When the recoil ejection of Br from the surface of initially adsorbate-free Cu(110) slab with Br added at an areal density of 1.4 nm⁻² (PKA: outermost Br with 2 Br–Cu bonds to the surface, E_PKA = 3.864 eV, direction: outward normal, cell: 0.72 nm², temperature: 0 K, one trajectory) is calculated with r2SCAN molecular dynamics, the Br restoring force (t = 17.26 fs) is 1.77 eV/Å, the Br restoring force (t = 37.84 fs) is 1.68 eV/Å, the Br restoring force (t = 62.62 fs) is 1.25 eV/Å, the Br restoring force (t = 87.49 fs) is 0.77 eV/Å and the Br restoring force (t = 122.26 fs) is 0.44 eV/Å.